zinc-blende Si0.5Ge0.5, Se-for-Si substitution, an ordered alloy, charge +1, spin 1/2, about Td symmetry, nucleus: Ge with 4 Si at 2.40 Å, 6.6 Å from the atom with the most spin, mean of 12 alike by PBEsol on HSE06 geometries (remark: the isotropic part lacks core polarization) → isotropic ⁷³Ge hyperfine constant -3.18 MHz, anisotropic ⁷³Ge hyperfine coupling constant b (A∥ = a + 2b) 0.00 MHz